Simulation summary

FeMgGeO4 in Imma, No. 74 by r2SCAN+U => 3d orbital population per Fe atom (occupied states) 6.2, Fe 3d-band center vs. VBM (occupied states) -3.38 eV, 4s orbital population per Ge atom (occupied states) 0.6, Ge 4s-band center vs. VBM (occupied states) -9.00 eV, 4p orbital population per Ge atom (occupied states) 1.0, Ge 4p-band center vs. VBM (occupied states) -5.99 eV
CsCl-type ZnEr by r²SCAN => 5d orbital population per Er atom (occupied states) 2.6, DOS-weighted average of E − EF over occupied Er 5d states -1.92 eV, 3d orbital population per Zn atom (occupied states) 9.9, DOS-weighted average of E − EF over occupied Zn 3d states -7.27 eV